Calculated properties

* amorphous InGaZnO4 generated with a cooling rate of 3 K/ps, O atom (neighbours Ga at 1.87 Å (which has 4 O), Zn at 2.00 Å (4 O), Zn at 2.13 Å (4 O), In at 2.22 Å (6 O); 2.42 Å from the defect) at interstitial H (charge -1; as H on metal; nearest metals Zn at 1.7 Å, Zn at 1.9 Å, In at 2.2 Å, Ga at 2.7 Å and Ga at 3.1 Å): HSE06 on r2SCAN geometries (remark: such values missed their lab check; a learned potential made the glass; usually not the lowest form at this charge; includes a lasting rearrangement of the glass) quadrupole coupling C_Q of ¹⁷O -3.48 MHz, field-gradient asymmetry η 0.78
* gaseous Te(OH)2, name: dihydroxotellurium: PBE0-D3(BJ)//ωB97X-D3(BJ) (remark: not checked against measurements) vertical ionization energy 8.56 eV, adiabatic ionization energy 8.29 eV, adiabatic electron affinity 1.04 eV, anion vertical detachment energy 2.54 eV
* amorphous SiO2 slab bearing 4.1 OH per square nanometer of surface, band of the antisymmetric C-H stretch of CH3 bonded to Si (2 modes per cell) at the reacting site after the step O-H* + SiMe2(NMe2)2 → O-SiMe(NMe2)2* + CH4, slab model with a cell area of 1.5 nm²: r2SCAN+rVV10 (remark: one small patch, and a learned potential made the glass; the product may have lower forms) mean length of the stretching bonds 1.093 Å, Cartesian force constant between the bond's two atoms (along the bond) 30.2 eV/Å²
* GeS2 with an amorphous structure, reaction Ge-S + H2O → Ge-OH + H-S of one molecule with one Ge-S bond, at one 2.14 Å bond selected for low transition-state and product energies, attacked Ge coordinated by 3 S, leaving S by 2 Ge, Ge–S–Ge angle 100°: rev-vdW-DF2 on r2SCAN+rVV10 geometries (remark: not checked against measurements; a learned potential made the glass) energy of the molecule beside the bond before it reacts (relative to the free gas and the empty glass) -1.22 eV
* monoclinic HfO2(001) ALD starting surface with 7.6 bridging hydroxyls (OH) per nm², reaction O-H* + AlMe2Cl → O-AlMeCl* + CH4 (first ligand exchange), 1.06 nm² simulation cell: transition-state theory on RPBE//r2SCAN+rVV10 (remark: r2SCAN+rVV10 missed its lab check on barriers) log10 of the rate constant of crossing the barrier in s⁻¹ (from the adsorbed state, 100 °C) 7.9, log10 of the rate constant of crossing the barrier in s⁻¹ (from the adsorbed state, 200 °C) 8.9, log10 of the rate constant of crossing the barrier in s⁻¹ (from the adsorbed state, 300 °C) 9.6, log10 of the rate constant of crossing the barrier in s⁻¹ (from the adsorbed state, 400 °C) 10.0
* bare Mo(110) surface, surface Mo atom (bonded to H and 10 Mo; level with the adsorbate-free surface's top heavy atom; one of 2 alike) beside the adsorbed product of the step N2H4 → NHNH2* + H* (N2H4 dissociates at a bond to H), coverage = 0.89/nm2: r2SCAN on r2SCAN+rVV10 geometries (remark: the product may have lower forms) Bader charge of Mo (ground state) 0.08 e, Bader charge of Mo (with the core hole, counting its charge) -0.36 e, range of the initial-state Mo 3d5/2 shifts over the like atoms (highest less lowest) 0.06 eV
* gallium zinc oxide (amorphous, 5 Ga per 1 Zn), O atom (neighbours Ga at 1.82 Å (which has 4 O), Ga at 1.91 Å (4 O), Ga at 2.06 Å (6 O); 2.67 Å from the defect) at an O vacancy (charge 0; the missing O was bonded to 3 Ga; nearest metals Ga at 1.6 Å, Ga at 1.6 Å, Ga at 2.3 Å, Ga at 3.3 Å and Ga at 3.7 Å): DFT-r2SCAN (remark: not checked against measurements; a learned potential made the glass; with the core hole its sign may differ) initial-state O 1s binding-energy shift (relative to its element's mean in the defect-free film) 0.07 eV, initial-state O 1s binding-energy shift (relative to the same atom without the defect) 0.40 eV
* gaseous AlCl3 in the saturated vapor over solid AlCl3, layered crystal, C2/m, 2 formula units in the primitive cell: r2SCAN+rVV10//rev-vdW-DF2 (remark: the same calculation in rev-vdW-DF2 missed its lab check on differences between like compounds; melting and decomposition are ignored) mole fraction (at the temperature where the vapor pressure is 1 Torr) 0.00095
* amorphous Ga2O3, O atom (neighbours Ga at 1.85 Å (which has 4 O), Ga at 1.95 Å (6 O), Ga at 2.00 Å (6 O)), defect-free, quenched sample 2, 1 eV broadening, energy scale calibrated to ZnO's measured peak: r2SCAN with a full core hole (remark: not checked against measurements; a learned potential made the glass) peak cross-section of the O K-edge absorption (1st of 3 peaks) 1.45 Mb, peak cross-section of the O K-edge absorption (2nd of 3 peaks) 0.90 Mb, peak cross-section of the O K-edge absorption (3rd of 3 peaks) 0.85 Mb
* Ti(CH3CH(CH3)OH)(NH)* on N–Ti-terminated TiN(100): RPBE//rev-vdW-DF2 (remark: the same calculation in rev-vdW-DF2 missed its lab check) formation energy (against Ti(s), CH4(g), H2O(g), NH3(g) and H2(g)) 3.18 eV
* pristine Ru(0001), reaction Ru(tmm)(CO)3 → Ru(tmm)(CO)2* + CO* (Ru(tmm)(CO)3 = tricarbonyl(trimethylenemethane)ruthenium) at a full inhibitor layer of ethanol (bound by EtOH → C2H5O* + ½ H2; 5.7 per nm²), at a gas pressure of 10 Pa, in a 1.57 nm² simulation cell: transition-state theory on optB88-vdW//r2SCAN+rVV10 (remark: not checked against measurements; from a constrained structure, not a true saddle; the inhibitors move aside, over an unknown barrier; the top may be a constrained point on the way into the layer; with estimated vibrations) log10 of the rate constant of the reaction from the adsorbed state in s⁻¹ (250 °C) -7.2
* HfZrO4 in Pc, vacancy of O next to interstitial H, polar orthorhombic phase, Hf and Zr in alternate (001) planes, charge -2, at a 3-fold site of O, C1 symmetry, local vibrational mode: the highest of 2: DFT-r2SCAN isotope shift of the harmonic wavenumber (D in place of the defect's H) -459.4 cm-1, harmonic H/D wavenumber ratio (D in place of the defect's H) 1.408